Simulation summary

Compound & Symmetry & Case & Method & Remark & Energy of formation [eV] \\
\hline
Sn5SiGe6 & No. 157 & neutral lithium interstitial (Li_i), 36-atom cell, chemical potentials of the pure elements & r²SCAN & doubtful: it includes the strain energy of another functional's geometry & -0.33 \\